First-principles data

gas-phase reaction GeCl4(NMe3) → GeCl4 + NMe3
functional: ωB97M(2)//PBE0-D3(BJ)
remark: not checked against measurements
bond dissociation enthalpy (BDE) at 298 K: 23.3 kJ mol⁻¹

low-density amorphous InGaZnO4 (5.53 g/cm³), Ga atom (bonded to 5 O at 1.85 to 2.14 Å), sample 3, generated by quenching, no defect introduced
functional: LAK on r2SCAN geometries
remark: such values missed their lab check; a learned potential made the glass
nuclear quadrupole coupling constant C_Q of ⁷¹Ga: 10.6 MHz